First-principles data

r2SCAN run on TiInTlKCl6 (R3), +1% isotropic strain within the (11-20) plane finished: net magnetic moment μ = 0.10 Bohr magnetons per atom
HSE06+D3(BJ) run on C10H8BrN3O2 (P21/m) (remark: doubtful) finished: CBM effective mass = 8.10 mₑ
r2SCAN run on Ru7Al (P2/m) finished: volume = 13.7 Å3/atom
rev-vdW-DF2 run on SrPb2Sb2 (R-3m) finished: volume = 34.8 Å3/atom
PBEsol run on TiZrHf2O8 (P-42m), -0.5% isotropic strain within the (001) plane (remark: doubtful) finished: CBM effective mass = 1.95 mₑ
CHGNet 0.3.0 (machine-learned potential) run on In2PdMg5 (I4/mmm), -1% isotropic strain within the (001) plane finished: volume = 20.4 Å3/atom
HSE06 run on Ir2Mg4YSr (Amm2) finished: computed band gap = 0.00 eV
PET-MAD-S 1.6 (machine-learned potential) run on Sr2Cd3GaSn4 (P-4m2) (remark: without LO-TO splitting) finished: top zone-centre optical mode = 174 cm⁻¹